DFT results

When an O atom (bonded to 1 Ga and 2 Zn at 1.84 to 1.93 Å) in low-density a-InGaZnO<sub>4</sub> (ρ = 5.53 g/cm³) (defect-free, quenched sample 5) is calculated with r2SCAN meta-GGA (remark: such values missed their lab check; a learned potential made the glass), the ¹⁷O quadrupolar coupling constant C_Q is 5.37 MHz and the asymmetry parameter of the nuclear quadrupole interaction is 0.55.
We ran r2SCAN meta-GGA on an O atom (bonded to 3 In and 1 Zn; 3.42 Å from the defect) at an O vacancy holding one H (charge +1; as H on metal; the missing O was bonded to 4 In; nearest metals In at 2.0 Å, In at 2.3 Å, In at 2.5 Å, In at 2.7 Å and In at 3.6 Å) in amorphous In-Ga-Zn oxide (In:Ga:Zn = 2:1:1) (remark: such values missed their lab check; a learned potential made the glass) and found that its ¹⁷O quadrupolar coupling constant C_Q is -3.97 MHz and its asymmetry parameter of the nuclear quadrupole interaction is 0.41.